Simulation summary

Calculations on the etch step (*Si)2(*SiH)SiH + HF(g) → (*Si)2SiHF + *SiH2 (HF breaking the Si-Si dimer bond) on dimer-reconstructed Si(100)-(2×1) surface with each dimer atom capped by one H (periodic surface cell, 1.18 nm² in area) with rev-vdW-DF2//r2SCAN+rVV10 (remark: not checked against measurements) yield an energy of adsorption before the reaction step (negative if bound) of -0.19 eV and a ΔE from the separated reactants to the product of -1.15 eV.
Calculations on the etch step (*O)2(*S)SiF + H(g) → (*O)(*S)SiF• + *OH (H• breaking the Si-O back bond, from the O side; S in place of one of the site's O neighbours) on OH-terminated α-cristobalite SiO$_{2}$(101) (4.9 single silanols/nm²) (periodic surface cell, 1.63 nm² in area) with HSE06-D3(BJ)//r2SCAN+rVV10 (remark: not checked against measurements) yield an energy of adsorption before the reaction step (negative if bound) of -0.04 eV, a ΔE from the separated reactants to the product of 0.82 eV and a best-site reaction energy, ΔE$_{r}$, with the separated reactants as the zero of energy of 0.59 eV.